First-principles data

Compound; Symmetry; Theory; Average Pt 4f7/2 binding energy (core-hole method) [eV]; Site-to-site spread in Pt 4f7/2 binding energy (max − min) [eV]
D019 Co3Pt; P6_3/mmc, No. 194; r²SCAN, with a core hole; 71.73; 0.00